Simulation summary

At the DFT (PBEsol) level, Mg diffusion along the Σ11 symmetric tilt grain boundary of fcc Cu with boundary plane (113) and tilt axis [1$\bar{1}$0] (remark: the same calculation in r2SCAN missed its lab check) shows a segregation energy from its most stable site in bulk Cu (negative if bound) of -0.26 eV.